Crystal & Symmetry & Theory & Energy of mixing from Co3Ni and Pt3Ni in the Pm-3m structure [meV/atom] & Poisson's ratio (Hill average) & Longitudinal speed of sound in a polycrystal [km/s] & Transverse speed of sound in a polycrystal [km/s] & Elastic Debye temperature [K] \\
\hline
Co-Pt-Ni compound CoPt5Ni2 & I4/mmm & PBEsol & -2.605 & 0.317 & 4.805 & 2.488 & 348.0 \\